Relaxed structures from a DFT study of the aqueous cleavage of the Si-O bond of SiF3-OAs(OH)2 (a cluster model of arsenic-doped oxide) by HF with H3O⁺; 3 further explicit waters, its parts already together

They can include metastable forms and fragments. Learned potentials proposed many of the starting structures.

An intermediate (1 As, 4 F, 12 H, 7 O and 1 Si atoms, charge +1, singlet), relaxed in B3LYP-D4 in a continuum of water:
25
pbc="F F F"
O 1.69 1.979 0.244
As 1.698 0.891 1.929
O 2.977 -0.232 1.512
O 0.292 -0.081 1.288
Si 0.008 -1.852 0.538
F 1.569 -1.742 -0.107
F -0.267 -3.327 -0.172
F -1.55 -1.706 1.098
F 0.583 -2.489 1.961
O 1.338 0.674 -1.955
O -1.78 1.382 1.336
O -2.842 0.319 -0.982
O -0.537 -0.977 -0.995
H 2.466 2.567 0.179
H 2.701 -0.869 0.81
H -3.631 -0.243 -0.917
H 1.074 1.255 -2.689
H 2.127 0.197 -2.267
H -2.293 1.092 0.545
H -2.36 1.218 2.096
H -0.581 0.487 1.352
H 1.603 1.456 -0.633
H -2.992 0.888 -1.755
H 0.134 -0.37 -1.414
H -1.428 -0.516 -1.001

An intermediate (1 As, 4 F, 12 H, 7 O and 1 Si atoms, charge +1, singlet), relaxed in B3LYP-D4 in a continuum of water:
25
pbc="F F F"
O 0.715 -1.564 -0.568
As 1.893 -0.257 0.19
O 1.041 -0.147 1.792
O 0.914 1.072 -0.454
Si 0.873 1.71 -1.992
F -0.096 1.05 -3.125
F -0.423 2.715 -1.506
F 1.721 3.043 -2.384
F 2.154 0.736 -2.511
O -2.143 1.544 0.163
O -0.915 1.404 2.345
O 1.235 -3.999 0.073
O -1.762 -1.149 -0.386
H -0.314 -1.382 -0.455
H 1.566 -0.546 2.508
H 0.938 -2.528 -0.302
H -3.027 1.946 0.169
H -1.596 2.053 -0.482
H 1.499 -4.093 1.003
H -0.109 0.8 2.148
H -0.576 2.279 2.608
H -1.457 1.514 1.452
H 1.976 -4.367 -0.437
H -1.958 -0.199 -0.205
H -2.15 -1.638 0.357

An intermediate (1 As, 4 F, 12 H, 7 O and 1 Si atoms, charge +1, singlet), relaxed in B3LYP-D4 in a continuum of water:
25
pbc="F F F"
O 1.866 -1.858 -0.248
As 2.311 0.146 -0.322
O 2.167 0.279 1.472
O 0.689 0.703 -0.542
Si -0.13 1.053 -2.048
F -1.086 1.211 -3.416
F -1.423 1.719 -1.105
F 0.566 2.562 -2.238
F 1.084 0.276 -2.928
O -1.643 1.776 1.417
O -0.331 -0.113 2.378
O -0.643 -1.972 0.41
O -0.995 -0.651 -1.856
H 2.007 -2.279 -1.117
H 2.994 0.025 1.92
H 0.892 -2.008 0.009
H -1.296 2.629 1.738
H -1.519 1.751 0.413
H -0.683 -1.419 1.228
H 0.634 0.024 2.183
H -0.42 -0.237 3.337
H -1.076 0.994 1.856
H -1.105 -2.805 0.596
H -0.944 -1.123 -0.974
H -1.915 -0.686 -2.163
